1. rhombohedral CoGa$_4$ [R$\bar{3}$m]: r2SCAN electron-phonon resistivity at 300 K along the direction of highest conductivity 8.19 micro-ohm cm
2. LiRu7Rh4 [P-6m2], spin-orbit: if heavy: r2SCAN electron-phonon resistivity at 300 K along the direction of highest conductivity 7.57 micro-ohm cm, ratio of the largest to the smallest principal resistivity 8.84, phonon-limited resistivity at 77 K from the Ziman formula (r2SCAN, including any spin-orbit correction) 1.24 micro-ohm cm, phonon-limited TCR at 300 K (r2SCAN, including any SOC correction) 0.378 % per K, electron Drude lifetime τ$_D$ at T = 300 K from r2SCAN, with spin–orbit correction if any 10.3 fs, plasma energy ħω_p calculated with r2SCAN, including any SOC shift 6.66 eV